* the gas-phase reaction Ir(MeCp)(chd) → Ir(MeCp) + chd, chd: 1,3-cyclohexadiene: ωB97M-V//PBE0-D3(BJ) (remark: not checked against measurements) reaction enthalpy Δ_rH at T = 298 K 456.4 kJ/mol
* gas-phase reaction CH3CH2SH + SiCl(OSiH3)3 → HCl + Si(OSiH3)3(SCH2CH3), second reactant: a molecular model of a chloride; surface modeled: silica: ωB97M-V//ωB97X-D3(BJ) (remark: not checked against measurements) enthalpy change of the reaction at 298 K 39.4 kJ/mol, Gibbs free energy of the products relative to the reactants at 100 °C and 1 bar 60.2 kJ/mol, Gibbs free energy of the products relative to the reactants at 200 °C and 1 bar 65.9 kJ/mol, Gibbs free energy of the products relative to the reactants at 300 °C and 1 bar 71.6 kJ/mol, Gibbs free energy of the products relative to the reactants at 400 °C and 1 bar 77.2 kJ/mol
* the gas-phase reaction Sc(acac)3 → Sc(acac)2(CH3) + CH3C(O)CHCO, acac: acetylacetonate: r2SCAN+rVV10//PBE0-D3(BJ) (remark: not checked against measurements) reaction enthalpy Δ_rH at T = 298 K 354.0 kJ/mol
* the gas-phase ligand exchange MoO2I2 + Al(CH3)2Cl → MoO2ClI + Al(CH3)2I: CCSD(T)//ωB97X-D3(BJ) (remark: not checked against measurements) enthalpy change of the reaction at 298 K 18.6 kJ/mol
* the gas-phase reaction CrO2Cl2 + HF → CrO2FCl + HCl: ωB97M(2)//PBE0-D3(BJ) (remark: not checked against measurements) reaction enthalpy ΔH_r at T = 298 K 16.1 kJ/mol
* gas-phase conversion of MoO₂Cl₂ to MoO₂(NH₂NH)Cl via protonolysis by N₂H₄ with release of HCl: CCSD(T)//ωB97X-D3(BJ) (remark: the same calculation in ωB97M-V missed its lab check on transition metals' reaction enthalpies) enthalpy change of the reaction at 298 K 13.2 kJ/mol
* gas-phase reaction Hf(N(CH3)2)4 + SiH(NH2)3 → HfH(N(CH3)2)3 + Si(NH2)3(N(CH3)2), second reactant: a molecular model of a hydride on nitride; surface modeled: silicon nitride: ωB97M-V//ωB97X-D3(BJ) (remark: not checked against measurements) enthalpy change of the reaction at 298 K 19.9 kJ/mol, Gibbs free energy of the products relative to the reactants at 100 °C and 1 bar 25.3 kJ/mol, Gibbs free energy of the products relative to the reactants at 200 °C and 1 bar 25.8 kJ/mol, Gibbs free energy of the products relative to the reactants at 300 °C and 1 bar 26.1 kJ/mol, Gibbs free energy of the products relative to the reactants at 400 °C and 1 bar 26.3 kJ/mol
* gas-phase ligand exchange between BBr₃ and SiH₂Cl₂ to form BBr₂Cl and SiH₂BrCl: PBE0-D3(BJ)//ωB97X-D3(BJ) (remark: not checked against measurements) enthalpy change of the reaction at 298 K -6.7 kJ/mol